Computed values

When a Sn-on-Al substitution (site 4 of 4) in trigonal Al₂InPAs₂ [P3m1, No. 156] (1 out of 16) is calculated with r2SCAN+D3(BJ) (remark: doubtful: the moment doesn't fit the electron count, so bands are partly filled on this k-mesh), the net spin magnetic moment per cell is 0.556 Bohr magnetons and the max. atomic spin moment ms is 0.083 Bohr magnetons.
When a Cd-on-Fe substitution in tetragonal FeSc₂S₄ [I4₁/amd, No. 141] (1 out of 4) is calculated with HISS, the net spin magnetic moment per cell is 12 Bohr magnetons and the max. atomic spin moment ms is 3.541 Bohr magnetons.
When a Zn-on-Si substitution (site 4 of 4) in 8H-SiC [P6₃mc, No. 186] (doped with 3.12% zinc) is calculated with DFT-r2SCAN (remark: doubtful: the moment doesn't fit the electron count, so bands are partly filled on this k-mesh), the net spin magnetic moment per cell is 0.875 Bohr magnetons and the max. atomic spin moment ms is 0.129 Bohr magnetons.
When Rh substituting for Gd in GdScO3 [Pnma] (1 in 8) is calculated with DFT-PBEsol, the net spin magnetic moment per cell is 49 Bohr magnetons and the max. atomic spin moment ms is 6.780 Bohr magnetons.